| crystal | system | functional | remark | quadrupole coupling C_Q of ¹⁷O [MHz] |
|---|---|---|---|---|
| amorphous InGaZnO4 | O atom (bonded to 1 In and 2 Ga at 1.81 to 2.07 Å), defect-free, quenched sample 6 | r2SCAN with semicore states | such values missed their lab check; a learned potential made the glass | 5.50 |